First-principles data

YHfZr₂N₄ in R3m / r2SCAN / unscreened plasma energy of free electrons: 6.70 eV / least unscreened plasma energy over polarisations: 6.08 eV / lowest plasmon: 2.88 eV / width of clear window above plasmon: 0.38 eV / plasmonic quality −ε1/ε2 at 633 nm: 5.7 / sunlight absorbed by an opaque piece: 18 %
NbFe₆Ge₆ in P6/mmm / r2SCAN / unscreened plasma energy of free electrons: 2.33 eV / least unscreened plasma energy over polarisations: 2.05 eV / lowest plasmon: 19.53 eV / sunlight absorbed by an opaque piece: 46 % / daylight through a 10 nm film: 19 % / width of hyperbolic range: 0.00 eV
NaLaCo₄P₄ in P4/mmm / r2SCAN / unscreened plasma energy of free electrons: 3.90 eV / least unscreened plasma energy over polarisations: 3.43 eV / lowest plasmon: 16.78 eV / sunlight absorbed by an opaque piece: 46 % / daylight through a 10 nm film: 30 % / width of hyperbolic range: 0.00 eV
NbBe₃ in R3̄m / r2SCAN / unscreened plasma energy of free electrons: 3.26 eV / least unscreened plasma energy over polarisations: 2.81 eV / lowest plasmon: 20.16 eV / sunlight absorbed by an opaque piece: 42 % / daylight through a 10 nm film: 22 % / width of hyperbolic range: 0.00 eV
Sc₆SiTe₃S₂ in C2/m / r2SCAN / unscreened plasma energy of free electrons: 3.32 eV / least unscreened plasma energy over polarisations: 1.98 eV / lowest plasmon: 17.57 eV / sunlight absorbed by an opaque piece: 58 % / daylight through a 10 nm film: 43 % / width of hyperbolic range: 0.49 eV
Mg₃Au₃Ga₈ in Immm / r2SCAN / unscreened plasma energy of free electrons: 4.77 eV / least unscreened plasma energy over polarisations: 4.12 eV / lowest plasmon: 13.86 eV / plasmonic quality −ε1/ε2 at 633 nm: 0.37 / sunlight absorbed by an opaque piece: 30 % / daylight through a 10 nm film: 11 %
BaMgIn in P4/nmm / r2SCAN / unscreened plasma energy of free electrons: 3.24 eV / least unscreened plasma energy over polarisations: 0.97 eV / lowest plasmon: 9.60 eV / sunlight absorbed by an opaque piece: 47 % / daylight through a 10 nm film: 31 % / width of hyperbolic range: 0.23 eV
Au₄GaSn₂Sb in P2/m / r2SCAN / unscreened plasma energy of free electrons: 8.63 eV / least unscreened plasma energy over polarisations: 8.13 eV / lowest plasmon: 10.32 eV / plasmonic quality −ε1/ε2 at 633 nm: 1.0 / sunlight absorbed by an opaque piece: 16 % / daylight through a 10 nm film: 15 %